Simulation summary

## clean Si(100)-p(2×2) (buckled dimers) + 13.5 F/nm², one impact of a neutral 5 eV Cl atom, normal incidence, aimed 0.1 Å from the highest Si atom, on a line passing 1.30 Å from F 0.8 Å above the top and 1.50 Å from F 0.6 Å above the top, slab at 0 K, at the moment of greatest force on the projectile
r²SCAN results
remark: not checked against measurements; one trajectory, not a mean
potential energy with respect to the substrate at rest and the projectile at infinite separation: 1.49 eV